Within r²SCAN+rVV10, the band of the Si-O stretch of O bonded to C and Si (mixed with the motion of the slab's own bonds; O-C stretch of CH3 bonded to O; 8 modes per cell) on α-cristobalite SiO2(101) surface with 4.9 OCH3/nm² (1.6 nm² surface cell) (remark: less sure, as it couples to atoms that were held) is found to have a weight of the assigned motion in the band of 53 %.
Within r²SCAN+rVV10, the band of the bend of SiH bonded to Cl and two Si (mixed with the wag of SiH2 bonded to two Si; the lower in wavenumber of 2 such; one mode per cell) at the reacting site before the step Cl* + H* → HCl(g) (with both atoms from the first of two neighbouring top atoms that aren't dimerised (SiH-Cl and SiH-H); each site atom also has an outer H) on otherwise H-covered Si(001)-2×1 (2.4 nm² cell) is found to have a weight of the assigned motion in the band of 62 %.